gas-phase reaction Sn(OEt)4 + H2O → Sn(OH)(OEt)3 + EtOH / ωB97M(2)//PBE0-D3(BJ) (remark: not checked against measurements; the saddle lies below the separated products; the reactants first form a complex; the barrier from the reactants' complex may be much higher) / activation enthalpy at 298 K (one step, from separated reactants) -10.3 kJ/mol
amorphous Al2O3 with 7.2×10¹⁴ OH/cm², full inhibitor layer of pentanenitrile (bound by BuCN + H* → C5H10N*), 1.11 nm² slab cell, inhibitor loading 4.5 molecules/nm² / r2SCAN+rVV10 (remark: one patch of a glass that a learned potential made; sensitive to the site; some protons have moved; the slab has a lower form; this layer may not form) / mean length of the C-O bonds to the surface 1.34 Å / mean Bader charge of a molecule's largest adsorbed fragment 0.73 e / change in the cell's dipole moment from the uninhibited surface (positive if its positive end points outward) 0.13 e Å
ScF3(100) at its fivefold site, reaction Sc* + 3 F* + 2 CO(g) → Sc vacancy + ScF3(CO)2(g) at a top Sc atom (originally bonded to 5 F), 1.62 nm² cell / rev-vdW-DF2//r2SCAN+rVV10 (remark: not checked against measurements; the vacancy's form may be peculiar to r2SCAN+rVV10) / overall reaction energy per atom removed 4.01 eV
wurtzite-structure AlN containing 16.7 at.% magnesium and 16.7 at.% silicon relative to total cations, (0001) film, -2% biaxial strain, one Al32Mg8Si8N48 SQS, single-domain / DFT-r2SCAN (remark: not checked against measurements) / piezoelectric constant e33 1.04 C/m² / piezoelectric constant e31 -0.68 C/m² / piezoelectric constant e15 -0.44 C/m² / piezoelectric constant e31,f of a clamped film -0.96 C/m²